When CsAg2CdF5 (Immm) is calculated with r2SCAN, the strong-absorption edge at α = 10 × 10⁴ cm⁻¹ is 4.797 eV, the spectral reflectance at 589 nm is 6.828 %, the real part of the complex refractive index at 589 nm is 1.708, the absorption index k at 589 nm is 0.004, the real part of the complex refractive index at 193 nm is 1.788 and the absorption index k at 193 nm is 0.391.
When AgAuCl4 (C2/m) (on the lattice of AgAuBr4) is calculated with PBE0-1/3, the strong-absorption edge at α = 10 × 10⁴ cm⁻¹ is 3.736 eV, the spectral reflectance at 589 nm is 9.023 %, the real part of the complex refractive index at 589 nm is 1.859, the absorption index k at 589 nm is 0.000, the real part of the complex refractive index at 193 nm is 1.777 and the absorption index k at 193 nm is 0.571.
When chalcopyrite MgSiAs2 (I-42d) (-4.5% (100) biaxial strain) is calculated with r2SCAN, the strong-absorption edge at α = 10 × 10⁴ cm⁻¹ is 2.589 eV, the spectral reflectance at 589 nm is 30.98 %, the real part of the complex refractive index at 589 nm is 3.510, the absorption index k at 589 nm is 0.013, the real part of the complex refractive index at 193 nm is 1.677 and the absorption index k at 193 nm is 2.474.
When Ag2CaS2 (P-3m1) (under 10 GPa pressure) is calculated with HSE03, the strong-absorption edge at α = 10 × 10⁴ cm⁻¹ is 3.722 eV, the spectral reflectance at 589 nm is 22.56 %, the real part of the complex refractive index at 589 nm is 2.802, the absorption index k at 589 nm is 0.132, the real part of the complex refractive index at 193 nm is 2.468 and the absorption index k at 193 nm is 1.774.
We ran HSE06 on M'-LuTaO4 (P2/c) (+0.75% biaxial strain in the (010) plane) and found that its strong-absorption edge at α = 10 × 10⁴ cm⁻¹ is 6.136 eV, its spectral reflectance at 589 nm is 12.44 %, its real part of the complex refractive index at 589 nm is 2.090, its absorption index k at 589 nm is 0.000, its real part of the complex refractive index at 193 nm is 3.024 and its absorption index k at 193 nm is 0.454.
When In2GaAlN4 (Amm2) (+1% uniaxial strain along [100], other dimensions held) is calculated with PBEsol, the strong-absorption edge at α = 10 × 10⁴ cm⁻¹ is 2.445 eV, the spectral reflectance at 589 nm is 21.47 %, the real part of the complex refractive index at 589 nm is 2.664, the absorption index k at 589 nm is 0.380, the real part of the complex refractive index at 193 nm is 2.246 and the absorption index k at 193 nm is 1.550.
We ran HLE17 on Cd3GeO4 (P1) and found that its strong-absorption edge at α = 10 × 10⁴ cm⁻¹ is 2.766 eV, its spectral reflectance at 589 nm is 17.27 %, its real part of the complex refractive index at 589 nm is 2.412, its absorption index k at 589 nm is 0.145, its real part of the complex refractive index at 193 nm is 1.408 and its absorption index k at 193 nm is 0.761.
We ran HSEsol on BiSrCs (P4/nmm) and found that its strong-absorption edge at α = 10 × 10⁴ cm⁻¹ is 2.115 eV, its spectral reflectance at 589 nm is 30.04 %, its real part of the complex refractive index at 589 nm is 3.358, its absorption index k at 589 nm is 0.455, its real part of the complex refractive index at 193 nm is 0.965 and its absorption index k at 193 nm is 0.960.
We ran GW (G0W0@HSE06) on In2Al3CuSe8 (P-4) (remark: doubtful: the result may have an error that comes from the set-up or the analysis) and found that its strong-absorption edge at α = 10 × 10⁴ cm⁻¹ is 3.199 eV.
When Sc2BaTe4O12 (P-1) (uniaxial strain ε = -3.6% along [100]) is calculated with mBEEF, the strong-absorption edge at α = 10 × 10⁴ cm⁻¹ is 4.340 eV, the spectral reflectance at 589 nm is 11.46 %, the real part of the complex refractive index at 589 nm is 2.024, the absorption index k at 589 nm is 0.000, the real part of the complex refractive index at 193 nm is 2.227 and the absorption index k at 193 nm is 1.232.
We ran r2SCAN on MgHgGe2P4 (I-4) (+2.4% uniaxial strain along [001], other dimensions held) and found that its strong-absorption edge at α = 10 × 10⁴ cm⁻¹ is 2.022 eV, its spectral reflectance at 589 nm is 42.25 %, its real part of the complex refractive index at 589 nm is 4.591, its absorption index k at 589 nm is 0.734, its real part of the complex refractive index at 193 nm is 1.573 and its absorption index k at 193 nm is 2.309.
When SeO2 (Pmc21) (-1% biaxial strain in the (010) plane) is calculated with HSE06+D3, the strong-absorption edge at α = 10 × 10⁴ cm⁻¹ is 5.691 eV, the spectral reflectance at 589 nm is 9.940 %, the real part of the complex refractive index at 589 nm is 1.921, the absorption index k at 589 nm is 0.000, the real part of the complex refractive index at 193 nm is 2.451 and the absorption index k at 193 nm is 0.921. In the lab, unstrained SeO2 (P42/mbc) shows a refractive index of 1.76 (at 589 nm).
We ran r2SCAN-L on Sb2O3 (R-3c) and found that its strong-absorption edge at α = 10 × 10⁴ cm⁻¹ is 3.039 eV, its spectral reflectance at 589 nm is 21.73 %, its real part of the complex refractive index at 589 nm is 2.746, its absorption index k at 589 nm is 0.000, its real part of the complex refractive index at 193 nm is 2.156 and its absorption index k at 193 nm is 2.089. Experimentally, Sb2O3 (phase not stated) has a refractive index of 2.087 (at 589 nm, 3-coordinate polymorph).
When Ge2PN3 (P21) is calculated with HSE06, the strong-absorption edge at α = 10 × 10⁴ cm⁻¹ is 2.786 eV, the spectral reflectance at 589 nm is 27.19 %, the real part of the complex refractive index at 589 nm is 3.179, the absorption index k at 589 nm is 0.000, the real part of the complex refractive index at 193 nm is 2.468 and the absorption index k at 193 nm is 1.728.
We ran r2SCAN+D3(BJ) on SnHf3S7Se (P3m1) and found that its strong-absorption edge at α = 10 × 10⁴ cm⁻¹ is 2.210 eV, its spectral reflectance at 589 nm is 33.16 %, its real part of the complex refractive index at 589 nm is 3.693, its real part of the complex refractive index at 193 nm is 2.498 and its absorption index k at 193 nm is 1.737.
When AuCl3 (P21/c) (+0.75% (001) biaxial strain) is calculated with HSE06+D3(BJ), the strong-absorption edge at α = 10 × 10⁴ cm⁻¹ is 2.821 eV, the spectral reflectance at 589 nm is 16.56 %, the real part of the complex refractive index at 589 nm is 2.372, the absorption index k at 589 nm is 0.000, the real part of the complex refractive index at 193 nm is 0.909 and the absorption index k at 193 nm is 0.213.
When AlCuS2 (R3m) is calculated with r2SCAN, the strong-absorption edge at α = 10 × 10⁴ cm⁻¹ is 3.046 eV, the spectral reflectance at 589 nm is 25.14 %, the real part of the complex refractive index at 589 nm is 3.011, the absorption index k at 589 nm is 0.016, the real part of the complex refractive index at 193 nm is 2.700 and the absorption index k at 193 nm is 1.659. Measurements on AlCuS2 (chalcopyrite, I-42d) find a refractive index of 2.4.
When PbZrO3 (R-3c) (+3% shear strain between [1-100] and [0001]) is calculated with HSE06, the strong-absorption edge at α = 10 × 10⁴ cm⁻¹ is 4.558 eV, the spectral reflectance at 589 nm is 16.13 %, the real part of the complex refractive index at 589 nm is 2.343, the absorption index k at 589 nm is 0.000, the real part of the complex refractive index at 193 nm is 2.919 and the absorption index k at 193 nm is 1.529. In experiments on unstrained PbZrO3 (Pbam), the refractive index is 2.16 (at 589 nm, least principal value).
We ran r2SCAN on Hf4ZrTiN4O6 (Cm) (at 6 GPa) and found that its strong-absorption edge at α = 10 × 10⁴ cm⁻¹ is 2.983 eV, its spectral reflectance at 589 nm is 18.81 %, its real part of the complex refractive index at 589 nm is 2.532, its absorption index k at 589 nm is 0.000, its real part of the complex refractive index at 193 nm is 2.426 and its absorption index k at 193 nm is 1.027.
We ran PBEsol on PtHfSr2O6 (Fm-3m) (under 2.5 GPa pressure) and found that its strong-absorption edge at α = 10 × 10⁴ cm⁻¹ is 4.122 eV, its spectral reflectance at 589 nm is 16.45 %, its real part of the complex refractive index at 589 nm is 2.364, its absorption index k at 589 nm is 0.003, its real part of the complex refractive index at 193 nm is 2.747 and its absorption index k at 193 nm is 1.628.
We ran r2SCAN on AlCdF5 (Immm) (using the CuAlF5 cell parameters) and found that its strong-absorption edge at α = 10 × 10⁴ cm⁻¹ is 8.014 eV, its spectral reflectance at 589 nm is 2.927 %, its real part of the complex refractive index at 589 nm is 1.413, its absorption index k at 589 nm is 0.000, its real part of the complex refractive index at 193 nm is 1.509 and its absorption index k at 193 nm is 0.000.
When Ga2SrP2 (P63/mmc) (using the SrAl2P2 cell parameters) is calculated with HSE06, the strong-absorption edge at α = 10 × 10⁴ cm⁻¹ is 2.507 eV, the spectral reflectance at 589 nm is 33.38 %, the real part of the complex refractive index at 589 nm is 3.728, the absorption index k at 589 nm is 0.176, the real part of the complex refractive index at 193 nm is 1.537 and the absorption index k at 193 nm is 2.621.
When AlBi2S4I (C2/m) is calculated with TM, the strong-absorption edge at α = 10 × 10⁴ cm⁻¹ is 2.458 eV, the spectral reflectance at 589 nm is 33.94 %, the real part of the complex refractive index at 589 nm is 3.785, the absorption index k at 589 nm is 0.145, the real part of the complex refractive index at 193 nm is 1.610 and the absorption index k at 193 nm is 1.373.
When Ir4As4TeS3 (R3) is calculated with revPBE0, the strong-absorption edge at α = 10 × 10⁴ cm⁻¹ is 3.440 eV, the spectral reflectance at 589 nm is 32.51 %, the real part of the complex refractive index at 589 nm is 3.653, the absorption index k at 589 nm is 0.000, the real part of the complex refractive index at 193 nm is 2.905 and the absorption index k at 193 nm is 2.805.
When TiCaAs2O8 (P-3) is calculated with HSE06, the strong-absorption edge at α = 10 × 10⁴ cm⁻¹ is 4.761 eV, the spectral reflectance at 589 nm is 10.76 %, the real part of the complex refractive index at 589 nm is 1.976, the absorption index k at 589 nm is 0.000, the real part of the complex refractive index at 193 nm is 1.945 and the absorption index k at 193 nm is 0.750.
When SrSbAsO6 (P312) is calculated with PBEsol, the strong-absorption edge at α = 10 × 10⁴ cm⁻¹ is 4.143 eV, the spectral reflectance at 589 nm is 11.18 %, the real part of the complex refractive index at 589 nm is 2.005, the absorption index k at 589 nm is 0.000, the real part of the complex refractive index at 193 nm is 1.938 and the absorption index k at 193 nm is 0.232.
We ran r2SCAN on AuRhO2 (R-3m) and found that its strong-absorption edge at α = 10 × 10⁴ cm⁻¹ is 1.540 eV, its spectral reflectance at 589 nm is 41.38 %, its real part of the complex refractive index at 589 nm is 3.590, its absorption index k at 589 nm is 1.852 and its absorption index k at 193 nm is 1.198.
We ran HSE06 on Mg2PbCl6 (P-31m) (under +2.25% shear between [1-100] and [11-20]) and found that its strong-absorption edge at α = 10 × 10⁴ cm⁻¹ is 5.343 eV, its spectral reflectance at 589 nm is 8.817 %, its real part of the complex refractive index at 589 nm is 1.845, its absorption index k at 589 nm is 0.000, its real part of the complex refractive index at 193 nm is 2.344 and its absorption index k at 193 nm is 0.644.
When NbLaSrBaO6 (Cm) is calculated with r2SCAN, the strong-absorption edge at α = 10 × 10⁴ cm⁻¹ is 4.425 eV, the spectral reflectance at 589 nm is 13.98 %, the real part of the complex refractive index at 589 nm is 2.194, the absorption index k at 589 nm is 0.000, the real part of the complex refractive index at 193 nm is 2.477 and the absorption index k at 193 nm is 0.782.
When VAgO3 (C2/m) is calculated with PBE0, the strong-absorption edge at α = 10 × 10⁴ cm⁻¹ is 4.215 eV, the spectral reflectance at 589 nm is 14.39 %, the real part of the complex refractive index at 589 nm is 2.222, the absorption index k at 589 nm is 0.000, the real part of the complex refractive index at 193 nm is 2.178 and the absorption index k at 193 nm is 0.875.
We ran r2SCAN on KTaN2 (Fd-3m) and found that its strong-absorption edge at α = 10 × 10⁴ cm⁻¹ is 2.770 eV, its spectral reflectance at 589 nm is 19.86 %, its real part of the complex refractive index at 589 nm is 2.608, its absorption index k at 589 nm is 0.003, its real part of the complex refractive index at 193 nm is 1.759 and its absorption index k at 193 nm is 0.731.
We ran PBEsol on Ta2LuYN4O2 (Fmm2) and found that its strong-absorption edge at α = 10 × 10⁴ cm⁻¹ is 1.694 eV, its spectral reflectance at 589 nm is 33.60 %, its real part of the complex refractive index at 589 nm is 3.586, its absorption index k at 589 nm is 0.755, its real part of the complex refractive index at 193 nm is 2.061 and its absorption index k at 193 nm is 1.589.